Simulation summary

| compound | symmetry | system | theory | remark | result | observed |
|---|---|---|---|---|---|---|
| Ho2CF2 | P-3m1 | - | HSE06 | - | largest spin moment on one atom 3.966 μB | - |
| calcium manganese arsenide (CaMn2As2) | P-3m1 | selenium-on-arsenic substitution, 1-in-12 replacement | HSE06 | doubtful | largest spin moment on one atom 4.365 μB | - |
| titanium ruthenium iron germanide (TiRuFeGe) | F-43m | (110) surface, 4.2 Å thick | TASK | doubtful | largest spin moment on one atom 2.696 μB | - |
| two-layer pseudowollastonite (monocalcium silicate) | - | niobium-on-silicon substitution (site 1 of 2), 1-in-6 replacement | r2SCAN | doubtful: two programs disagree under PBEsol | largest spin moment on one atom 0.443 μB | - |
| cesium sodium chromium fluoride (Cs2NaCrF6) | Fm-3m | - | LDA+U | - | largest spin moment on one atom 2.811 μB | - |
| rubidium thulium oxide (RbTmO2) | R-3m | - | r2SCAN | - | largest spin moment on one atom 1.927 μB | - |
| YMnAu4 intermetallic | P4/mmm | (110) surface, 5.0 Å thick | r2SCAN | - | largest spin moment on one atom 4.505 μB | - |
| manganese hafnium tungsten oxide (Mn2HfWO8) | Cmmm | (010) surface, 3.5 Å thick | PBEsol | not the ground state | largest spin moment on one atom 3.289 μB | - |
| Mo2VSe6 | Cm | sheet, 1 layer | r2SCAN+rVV10 | - | largest spin moment on one atom 0.989 μB | - |
| FeCoPt2 | I4/mmm | (100) surface, 3.8 Å film | HSE06 | doubtful: the result may have an error that comes from the set-up or the analysis | largest spin moment on one atom 3.553 μB | - |
| β-RbCrCl3 | - | (100) surface, 18.0 Å thick | HSE06 | not the ground state | largest spin moment on one atom 3.617 μB | - |
| BaMnF4 | Cmc21 | - | r2SCAN | not the ground state | largest spin moment on one atom 4.381 μB | ordered moment = 4.8 μB (for Mn, neutron diffraction) |
| Rb2ReFCl5 | I4mm | - | r2SCAN | - | largest spin moment on one atom 1.625 μB | - |
| WFePd6 intermetallic | P4/mmm | - | HSE06 | - | largest spin moment on one atom 3.720 μB | - |
| BaSr2FeO5 | Immm | (010) surface, 5.8 Å film | r2SCAN | doubtful | largest spin moment on one atom 2.997 μB | - |
| K2SrNiN6O12 | Fm-3 | - | PBEsol+U | - | largest spin moment on one atom 1.567 μB | - |
| uranium(IV) oxysulfide | P4/nmm | (100) surface, 3.7 Å thick | r2SCAN+SOC | - | largest spin moment on one atom 1.943 μB; largest orbital moment on one atom, in size 0.993 μB | - |
| barium europium rhenium oxide (Ba2EuReO6) | Fm-3m | (110) surface, 11.9 Å thick | HSE06 | not the ground state | largest spin moment on one atom 6.625 μB | - |
| Na2PbMnBr6 | R3 | - | r2SCAN+rVV10 | - | largest spin moment on one atom 4.611 μB | - |
| RbGeVCl6 | P312 | (11-20) surface, 6.5 Å thick | r2SCAN | - | largest spin moment on one atom 1.761 μB | - |
| manganese gold oxide (MnAuO3) | P21/m | (100) surface, 17.8 Å thick | r2SCAN+rVV10 | not the ground state | largest spin moment on one atom 3.381 μB | - |
| magnesium vanadium oxide (MgVO2) | C2/m | - | vdW-DF-C09 | - | largest spin moment on one atom 2.165 μB | - |
| Y3MoO6 | R-3 | - | PBEsol | - | largest spin moment on one atom 1.861 μB | - |
| xieite (ferrous chromite) | - | - | r2SCAN | - | largest spin moment on one atom 3.505 μB | - |